First-principles data

Task: estimate the ωB97M-V without VV10//ωB97X-D3(BJ) result for gaseous IrMeF (name: fluoro(methyl)iridium) (remark: a ground state's spin is unsure).
Answer: μ_tot 3.67 D

Q: What does rev-vdW-DF2 give for CH3C adlayer/ε-TaN(10-11) (N-terminated) (1.12 nm² cell) (remark: the surface itself rearranges; at best metastable in rev-vdW-DF2; a forced packing, past saturation)?
A: The surface work function at 12.5 adsorbates/nm² is 3.06 eV and the mean net charge per adsorbate from Bader analysis, coverage 12.5 per nm² is -0.26 e.

Task: estimate the HSE06 hybrid DFT result for an O vacancy with an extra NH near the interface between amorphous InGaZnO4 and its amorphous SiO2 overlayer (structural model 2) (0.5 Å into the amorphous InGaZnO4 from interface 2) (remark: one site in one model; the passivant doesn't stay bonded at the defect).
Answer: spin-only total magnetic moment of the supercell, charge state +1 1 Bohr magnetons and largest atomic Hirshfeld spin population, on N, charge state +1 0.78 Bohr magnetons

Q: What does r2SCAN+rVV10//rev-vdW-DF2 give for the decomposition of surface-bound MoF2 to surface-bound MoF and F on Mo(110) already carrying 3.6 F adatoms per nm² (1.12 nm² cell) (remark: the same calculation in rev-vdW-DF2 missed its lab check on clean surfaces' barriers)?
A: The activation energy from the adsorbed reactant is 1.00 eV, the reverse activation barrier from the separately adsorbed products is 0.74 eV and the change in apparent activation energy relative to the clean surface, both measured from the gas phase is -0.06 eV.

Task: estimate the HSE06 hybrid DFT result for S_i migration in InGaZnO4 (indium gallium zinc oxide) [P2/m] (with its cations ordered, path: the lowest for long-range travel along one line, charge +2) (remark: a rival form or path lies close; not checked against measurements).
Answer: minimum eigenvalue of ΔP_ij = P_ij(saddle) − ⟨P_ij(ground state)⟩, averaged over orientations, P being the elastic dipole tensor (positive for expansion) -3.5 eV, intermediate principal component of the activation elastic dipole, saddle point minus orientation-averaged ground state (positive if it expands the crystal) 2.0 eV and largest principal value of the saddle-point elastic dipole tensor relative to the orientationally averaged ground-state dipole tensor (positive for lattice expansion) 11.0 eV

Q: What does r2SCAN meta-GGA give for ZrO2:(Sc,F) in the polar Pca2₁ phase, 3.12% cation-site Sc and 1.56% anion-site F (stress-free, one quasi-random Zr31ScO63F cell, uniform polarization reversal with the polar and spacer layers swapping roles) (remark: not checked against measurements)?
A: The end-point energy difference of the switching path (final minus initial) at fixed dopant arrangement is 16.0 meV per formula unit and the P_s = ΔP/2 along the c axis is 50.6 μC/cm2.

Task: estimate the optB88-vdW//r2SCAN+rVV10 result for the reaction RuCpEt(CO)2 → Ru(C5H5)Et(CO)* + CO (RuCpEt(CO)2 = dicarbonyl(cyclopentadienyl)(ethyl)ruthenium) on amorphous Ta2O5 with 4.7 OH per nm² (1.27 nm² cell) (remark: r2SCAN+rVV10 missed its lab check on barriers; one patch of a glass that a learned potential made; the saddle may be that of another motion; the slab has a lower form).
Answer: activation barrier relative to the adsorbed state 2.17 eV and E_TS relative to the separated reactants 0.86 eV

Task: estimate the r2SCAN+rVV10 result for the etch step *NbCl3 + *Cl → NbCl4(g) (the Nb is an adatom, and takes Cl from the terrace) on Nb(110) bearing 0.8 terrace Cl per nm² (1.23 nm² cell).
Answer: interatomic Nb-Cl distance in the activated complex (bond made by the reaction) 3.32 Å, length of the shortest of 3 scissile Nb-Cl bonds in the transition-state geometry 2.58 Å, Nb–Cl separation at the saddle point (longest of 3 bonds broken in the reaction) 4.11 Å and lower bound on the imaginary frequency of the transition state 41 cm⁻¹